First-principles data

clean (010) face of orthorhombic NiSi (Pnma, shortest axis b), surface Ni atom (bonded to 5 Si, and to Sn of the adsorbate; level with the adsorbate-free surface's top heavy atom) beside intact adsorbed Sn(NMe2)4, adsorption density 0.44 nm⁻² by PBEsol ΔSCF on r²SCAN+rVV10 geometries (remark: its lab check passed, but had no case like this; the thin slab distorts; the surface is metastable, as it has a lower form; its calibration, in a metal, may not carry over; at best metastable, as a reacted form is lower) → Ni 2p3/2 core-level binding energy relative to EF (calibrated against one experimental peak) 852.87 eV